Computed values

At the PBEsol ΔSCF on r²SCAN+rVV10 geometries level, a surface Hf atom (bonded to 5 O, and to O of the adsorbate; 1.4 Å below the adsorbate-free surface's top heavy atom) beside reacted CoCp(CO)2 (turned into C7H7CoNO2 (with NH2 from the slab, on Hf)) on aminated (001) surface of monoclinic HfO2 with 3.8 bridging NH2 and 3.8 bridging OH groups per nm² (surface coverage 0.95 nm⁻²) (remark: its lab check passed, but had no case like this; the surface is metastable, as it has a lower form; other products may be lower; less sure, as electrons probably drifted into a level that the hole pulls down; less sure for a transition metal in a compound) shows a binding energy offset of the hafnium 4f7/2 photoemission peak from the substrate's own peak of 0.00 eV.